First-principles data

* CoAgAs4 [R-3m, No. 166], (11-20)-oriented surface, 4.2 Å thick film: GGA-PBE surface energy γ 0.29 J m⁻²